## amorphous In-Ga mixed oxide with a molar In-to-Ga ratio of 1:5, Ga atom (bonded to 4 O; 2.89 Å from the defect) at an O vacancy holding two H (charge 0; as two H on metals; the missing O was bonded to 3 Ga; nearest metals Ga at 2.0 Å, Ga at 2.1 Å, Ga at 2.5 Å, Ga at 3.4 Å and In at 3.5 Å)
HSE06 on r2SCAN geometries results
remark: such values missed their lab check; a learned potential made the glass
NQCC C_Q for Ga-71: -13.9 MHz

## amorphous Ga2O3, Ga atom (bonded to 6 O; 2.61 Å from the defect) at interstitial H (charge -1; as a hydroxyl; nearest metals Ga at 2.5 Å, Ga at 2.6 Å, Ga at 2.9 Å, Ga at 3.2 Å and Ga at 3.2 Å)
LAK on r2SCAN geometries results
remark: such values missed their lab check; a learned potential made the glass; it may ionize in a larger cell; metals trap two of the electrons
NQCC C_Q for Ga-71: -10.4 MHz

## amorphous Ga-Zn mixed oxide with a molar Ga-to-Zn ratio of 2:1, Ga atom (neighbours O at 1.81, 1.86 and 1.86 Å; H at 1.69 Å; nearest metal Ga at 3.01 Å; 1.69 Å from the defect) at an O vacancy holding one H (charge +1; as H on metal; the missing O was bonded to 3 Ga; nearest metals Ga at 1.8 Å, Ga at 1.9 Å, Ga at 2.8 Å, Ga at 3.5 Å and Ga at 3.7 Å)
LAK on r2SCAN geometries results
remark: such values missed their lab check; a learned potential made the glass; includes a lasting rearrangement of the glass
NQCC C_Q for Ga-71: -13.3 MHz
quadrupolar asymmetry parameter η_Q: 0.24